First-principles data

An O atom (bonded to 1 In and 2 Ga; 3.09 Å from the defect) at interstitial H (charge +1; as a hydroxyl; nearest metals In at 2.6 Å, Zn at 2.7 Å, Zn at 2.7 Å, Zn at 2.7 Å and Ga at 3.3 Å) in low-density a-InGaZnO4 model with ρ = 5.24 g·cm⁻³ was studied in r2SCAN (remark: such values missed their lab check; a learned potential made the glass), where its oxygen-17 quadrupolar coupling C_Q equals 5.39 MHz and its electric field gradient asymmetry parameter equals 0.39. An O atom (bonded to 4 Zn; to 1 In and 3 Zn without the defect; 3.55 Å from the defect) at an O vacancy holding one H (charge +1; as H on metal; the missing O was bonded to 4 Zn; nearest metals Zn at 2.0 Å, Zn at 2.0 Å, Zn at 2.0 Å, Zn at 3.0 Å and Zn at 3.4 Å) in a-In–Ga–Zn–O with cation ratio In:Ga:Zn = 1:1:4 was studied in HSE06 on r2SCAN geometries (remark: such values missed their lab check; a learned potential made the glass), where its oxygen-17 quadrupolar coupling C_Q equals -1.51 MHz. Within r2SCAN, an O atom (bonded to 3 Ga; 3.03 Å from the defect) at an O vacancy (charge +2; the missing O was bonded to 3 Ga; nearest metals Ga at 1.8 Å, Ga at 2.1 Å, Ga at 2.3 Å, In at 2.8 Å and Ga at 3.3 Å) in amorphous In-Ga-Zn oxide (In:Ga:Zn = 1:4:1) (remark: such values missed their lab check; a learned potential made the glass; includes a lasting rearrangement of the glass) is found to have an oxygen-17 quadrupolar coupling C_Q of -4.95 MHz and an electric field gradient asymmetry parameter of 0.54. Within LAK on r2SCAN geometries, an O atom (bonded to 2 In, 1 Ga and 1 Zn at 1.94 to 2.37 Å) in a-In–Ga–Zn–O with cation ratio In:Ga:Zn = 1:3:2 (quenched structure 4, no defects) (remark: such values missed their lab check; a learned potential made the glass) is found to have an oxygen-17 quadrupolar coupling C_Q of 4.49 MHz. An O atom (bonded to 2 In and 1 Zn at 1.90 to 2.11 Å) in a-In–Ga–Zn–O with cation ratio In:Ga:Zn = 1:3:6 (quenched structure 3, no defects) was studied in r2SCAN (remark: such values missed their lab check; a learned potential made the glass), where its oxygen-17 quadrupolar coupling C_Q equals 5.98 MHz and its electric field gradient asymmetry parameter equals 0.52. An O atom (bonded to 3 Ga; 3.26 Å from the defect) at interstitial H (charge -1; as H on metal; nearest metals Ga at 1.5 Å, Ga at 3.0 Å, Ga at 3.1 Å, Ga at 3.1 Å and Ga at 3.2 Å) in Ga2O3 in the amorphous phase was studied in HSE06 on r2SCAN geometries (remark: such values missed their lab check; a learned potential made the glass; usually not the lowest form at this charge), where its oxygen-17 quadrupolar coupling C_Q equals 5.61 MHz. Within r2SCAN, an O atom (bonded to 4 In; 2.70 Å from the defect) at an O vacancy (charge +2; the missing O was bonded to 3 In and 1 Zn; nearest metals Zn at 2.1 Å, In at 2.2 Å, In at 2.8 Å, In at 2.9 Å and Ga at 3.1 Å) in a-In–Ga–Zn–O with cation ratio In:Ga:Zn = 2:1:1 (remark: such values missed their lab check; a learned potential made the glass; includes a lasting rearrangement of the glass) is found to have an oxygen-17 quadrupolar coupling C_Q of 3.29 MHz and an electric field gradient asymmetry parameter of 0.51. Within r2SCAN, an O atom (bonded to 4 In; 2.67 Å from the defect) at an O vacancy holding one H (charge +1; as H on metal; the missing O was bonded to 4 In; nearest metals In at 2.2 Å, In at 2.2 Å, In at 2.3 Å, In at 2.3 Å and In at 3.4 Å) in amorphous In-Ga-Zn oxide (In:Ga:Zn = 10:1:1) (remark: such values missed their lab check; a learned potential made the glass) is found to have an oxygen-17 quadrupolar coupling C_Q of -1.57 MHz and an electric field gradient asymmetry parameter of 0.68. Within r2SCAN, an O atom (bonded to 4 Zn; 3.01 Å from the defect) at an O vacancy holding one H (charge +1; as H on metal; the missing O was bonded to 1 In and 3 Zn; nearest metals Zn at 1.7 Å, In at 2.2 Å, Zn at 2.4 Å, Zn at 2.5 Å and In at 3.3 Å) in amorphous In-Zn mixed oxide with a molar In-to-Zn ratio of 1:1 (remark: such values missed their lab check; a learned potential made the glass) is found to have an oxygen-17 quadrupolar coupling C_Q of 2.75 MHz and an electric field gradient asymmetry parameter of 0.07. An O atom (bonded to 2 In and 2 Zn; 3.01 Å from the defect) at interstitial H (charge -1; as a hydroxyl; nearest metals In at 2.2 Å, Zn at 2.4 Å, Zn at 2.5 Å, In at 2.5 Å and In at 2.9 Å) in a-In–Ga–Zn–O with cation ratio In:Ga:Zn = 5:1:6 was studied in r2SCAN (remark: such values missed their lab check; a learned potential made the glass; metals trap two of the electrons, and in HSE06 such forms are almost never as stable as charge +1; includes a lasting rearrangement of the glass), where its oxygen-17 quadrupolar coupling C_Q equals 2.06 MHz and its electric field gradient asymmetry parameter equals 0.24. An O atom (bonded to 3 In; 3.38 Å from the defect) at an O vacancy (charge 0; the missing O was bonded to 4 In; nearest metals In at 1.6 Å, In at 1.8 Å, In at 2.4 Å, In at 2.5 Å and In at 3.7 Å) in amorphous In2O3 was studied in LAK on r2SCAN geometries (remark: such values missed their lab check; a learned potential made the glass), where its oxygen-17 quadrupolar coupling C_Q equals 4.57 MHz. Within LAK on r2SCAN geometries, an O atom (bonded to 2 In and 2 Zn; 2.99 Å from the defect) at interstitial H (charge -1; as H on metal; nearest metals Zn at 1.7 Å, Zn at 1.7 Å, Zn at 2.6 Å, Zn at 2.6 Å and Zn at 2.7 Å) in amorphous In-Zn mixed oxide with a molar In-to-Zn ratio of 1:3 (remark: such values missed their lab check; a learned potential made the glass; usually not the lowest form at this charge) is found to have an oxygen-17 quadrupolar coupling C_Q of -2.72 MHz.